Within r2SCAN meta-GGA, a nearest-neighbor Y_Al–V_Al pair in alpha-Al2O3 in R-3c, rhombohedral (charge -3, atom: Al with 6 O at 1.79 to 2.00 Å, 2.5 Å from the defect) is found to have an Al Bader charge q (ground state) of 2.51 e and a defect-induced change in the Bader charge on aluminum of 0.00 e.